Simulation summary

PBEsol run on Sn2CuAu in #164 finished: bulk modulus B = 92 GPa
PET-MAD-S 1.6 (machine-learned potential) run on W2Si3C5 in P3m1 finished: bulk modulus B = 232 GPa
PBE run on GeAs in P4/mmm finished: bulk modulus B = 74 GPa
MACE-MPA-0+D3(BJ) (machine-learned potential) run on AlGa3In2Sb5As in #8 finished: bulk modulus B = 53 GPa
MACE-MPA-0+D3(BJ) (machine-learned potential) run on AlGa3In2Sb6 in #8 finished: bulk modulus B = 52 GPa
GFN1-xTB (tight binding) run on HfGeSi4N8 in #6 finished: bulk modulus B = 155 GPa
PBE run on In7Mo in Im-3m (remark: not the ground state) finished: bulk modulus B = 48 GPa
PET-OMAD-S (machine-learned potential) run on BAlIn2Sb2As2 in #38 finished: bulk modulus B = 59 GPa
PET-OMAD-S (machine-learned potential) run on Al3CuPt in #156 finished: bulk modulus B = 120 GPa
PBEsol run on HfTi2CN2 in #139 finished: bulk modulus B = 275 GPa
SevenNet-0+D3(BJ) (machine-learned potential) run on Ti2ZrSc4O12 in #148 finished: bulk modulus B = 177 GPa
PET-OMat-S+D3(BJ) (machine-learned potential) run on Al3In3Sb2PAs3 in #157 finished: bulk modulus B = 58 GPa
MACE-MPA-0 (machine-learned potential) run on Zr3Hf2CN4 in #166 finished: bulk modulus B = 260 GPa
PET-OMat-S (machine-learned potential) run on ordered Mg0.25Cd0.5Zn0.25Te in #8 finished: bulk modulus B = 36 GPa
PET-OMat-S (machine-learned potential) run on ScGdSi2 in #38 finished: bulk modulus B = 88 GPa
PET-MAD-S 1.6 (machine-learned potential) run on ordered AlSb0.25As0.75 in #215 finished: bulk modulus B = 62 GPa
rev-vdW-DF2 run on SnGe3SSe3 in Pm finished: bulk modulus B = 29 GPa
SevenNet-l3i5 (machine-learned potential) run on ZnGeN2 in R3m finished: bulk modulus B = 157 GPa
LDA run on Sn2CuAgNi4 in #123 finished: bulk modulus B = 182 GPa
MACE-MPA-0 (machine-learned potential) run on ordered K0.5Na2.5AuO in #139 finished: bulk modulus B = 33 GPa
PBE run on Zr2PbBaO6 in #25 finished: bulk modulus B = 127 GPa
PBE run on L1₀-ordered AuAg finished: bulk modulus B = 115 GPa
PET-OMat-S (machine-learned potential) run on ordered Ta0.5Nb0.5P2 in #8 finished: bulk modulus B = 139 GPa
PBE run on Ge3Si7 in Imm2 finished: bulk modulus B = 80 GPa